First-principles data

Task: estimate the SevenNet-l3i5 (machine-learned potential) result for Sc3In2N5 in C2/m.
Answer: bulk modulus B0 181 GPa

Q: What does GGA-PBEsol give for Ga6PN5 in Cm?
A: The bulk modulus B0 is 131 GPa.

Q: What does SevenNet-0 (machine-learned potential) give for InGa4As5 in I-4?
A: The bulk modulus B0 is 53 GPa.

Task: estimate the GGA-PBEsol result for CrAsBr in R3m.
Answer: bulk modulus B0 39 GPa

Task: estimate the PET-MAD-S 1.6 (machine-learned potential) result for LiCu2Cd in P6_3/mmc.
Answer: bulk modulus B0 69 GPa

Task: estimate the PET-OMat-S+D3(BJ) (machine-learned potential) result for Mg2Hg2Se3S in Fmm2.
Answer: bulk modulus B0 50 GPa

Task: estimate the SevenNet-0 (machine-learned potential) result for WIr3O8 in R-3.
Answer: bulk modulus B0 263 GPa

Task: estimate the PET-MAD-S 1.6+D3(BJ) (machine-learned potential) result for CaCl2 in P-3m1.
Answer: bulk modulus B0 18 GPa

Q: What does vdW-DF-C09 give for NbSn3S8 in P-3m1?
A: The bulk modulus B0 is 43 GPa.

Q: What does MACE-MPA-0 (machine-learned potential) give for Se3S in Im-3m?
A: The bulk modulus B0 is 70 GPa.

Q: What does MACE-MPA-0 (machine-learned potential) give for BaSrTiHfO6 in I-4?
A: The bulk modulus B0 is 160 GPa.

Q: What does GGA-PBE give for Li3PS2Se2 in Fmm2?
A: The bulk modulus B0 is 31 GPa.

Q: What does PET-OMAD-S (machine-learned potential) give for In3Al3Ga2As8 in Pm?
A: The bulk modulus B0 is 61 GPa.

Q: What does MACE-MPA-0 (machine-learned potential) give for Zr3ScInGa in P3m1?
A: The bulk modulus B0 is 93 GPa.

Q: What does MACE-MPA-0 (machine-learned potential) give for Na2Ga2SiGe3O12 in P1?
A: The bulk modulus B0 is 97 GPa.

Q: What does MACE-MPA-0 (machine-learned potential) give for Cs6CuAgO2 in P-6m2?
A: The bulk modulus B0 is 7 GPa.